Calculated properties

Task: estimate the DFT (r2SCAN) result for TiPt5P (P4/mmm) (under +1.5% shear between [110] and [001]).
Answer: density of states N(E) averaged over approximately E_F ± 0.2 eV 0.571 states/eV per atom, strain energy per atom 0.615 meV per atom and shear stress component 0.860 GPa

Q: What does DFT (r2SCAN) give for Hf3TiCN3 (Pmmm)?
A: The density of states N(E) averaged over approximately E_F ± 0.2 eV is 0.358 states/eV per atom.

Q: What does DFT (r2SCAN) give for AuCu (R-3m)?
A: The density of states N(E) averaged over approximately E_F ± 0.2 eV is 0.293 states/eV per atom, the Fermi velocity averaged over the Fermi surface is 11.63 10⁵ m/s, the G_Hill is 31.06 GPa, the isotropic Young's modulus in the Voigt–Reuss–Hill (VRH) scheme is 87.25 GPa, the Poisson's ratio (Voigt–Reuss–Hill average) is 0.405 and the polycrystalline longitudinal sound velocity is 3.655 km s⁻¹.
When AuCu (fcc, Fm-3m) is measured, the Young's modulus is 102.97 GPa (polycrystal).

Q: What does hybrid DFT (HSE06) give for BaSrCu2Ga2 (P-3m1)?
A: The density of states N(E) averaged over approximately E_F ± 0.2 eV is 0.776 states/eV per atom, the G_Hill is 9.16 GPa, the isotropic Young's modulus in the Voigt–Reuss–Hill (VRH) scheme is 25.49 GPa, the second-order elastic constant C11 is 56.86 GPa, the second-order elastic constant C12 is 42.36 GPa and the second-order elastic constant C13 is 29.56 GPa.

Q: What does TM give for CaCo2O6 (P-31m)?
A: The density of states N(E) averaged over approximately E_F ± 0.2 eV is 0.560 states/eV per atom, the spin polarisation near the Fermi level is -99.98 % and the max. atomic spin moment m_s is 1.038 Bohr magnetons.

Task: estimate the AM05 result for TaNb4N5 (Amm2).
Answer: density of states N(E) averaged over approximately E_F ± 0.2 eV 0.111 states/eV per atom

Q: What does EV93 give for CaAuSb (P6_3mc)?
A: The density of states N(E) averaged over approximately E_F ± 0.2 eV is 0.040 states/eV per atom.

Task: estimate the TPSS result for W5Ti3 (Pm).
Answer: density of states N(E) averaged over approximately E_F ± 0.2 eV 0.991 states/eV per atom